First-principles data

Calculations on Al3NPAs [No. 156] with DFT (PBEsol) yield a mean atomic volume of 17.6 Å³ per atom. Calculations on NaLaZr2O6 [No. 44] with SevenNet-0+D3(BJ) (machine-learned potential) yield a mean atomic volume of 13.7 Å³ per atom.